First-principles data

ZrSiO4 (I41/amd), F on O's site, charge 0, spin 1/2, about Cs symmetry, nucleus: Si with 4 O at 1.63 to 1.64 Å, 3.65 Å from the atom with the most spin; PBEsol on HSE06 geometries (remark: this charge is never the stable one); Voronoi spin population of the atom: 0.002 electrons
bare TiN(100), N atom (in C2H6N; bonded to 2 C, and to Ti of the surface) of the adsorbed product of the step Hf(NMe2)3* → Hf(NMe2)2* + NMe2* (earlier: Hf(NMe2)4 dissociates at its bond to NMe2), coverage 0.86 per nm²; PBEsol ΔSCF on r2SCAN+rVV10 geometries (remark: not checked against measurements; the program warned about the relaxation's electronic state; the product may have lower forms); work-function-corrected N 1s BE shift (adsorbate-free surface Φ added) relative to N bonded to 2 C and Hf in gas-phase TDMAHf: -2.31 eV
tantalum on the hafnium site near the interface of a-HfO2 on a-SiO2, 0.1 Å into the amorphous HfO2 from interface 2, at a site bonded to 7 O, Fermi level at the VBM of amorphous HfO2, against bcc Ta and hcp Hf; r2SCAN (remark: one site in one model; includes a wider rearrangement of the stack; not converged with the cell's size; not checked against measurements); ΔEf, charge state -2: 10.48 eV; ΔEf, charge state -3: 14.32 eV; ΔEf, charge state -4: 18.94 eV
diffusion of the interstitial F along the Σ5 (210)[001] symmetric tilt grain boundary in CsCl-type NiAl; r2SCAN (remark: not checked against measurements); Em along [001]: 0.13 eV; Em along [1-20]: 1.96 eV; lowest-direction migration energy relative to bulk: -0.21 eV; migration barrier in the easiest direction minus the bulk's, plus the segregation energy: -2.25 eV